With TASK, we obtain for GaB<sub>2</sub>N<sub>2</sub>P in I-4m2 (-1.5% biaxial strain in the (110) plane) a calculated lowest direct band-gap energy E<sub>dir</sub> of 1.360 eV.
With MS-PBEl, we obtain for Nb<sub>4</sub>Li<sub>3</sub> in P6/mmm a volume of 16 Å³/atom.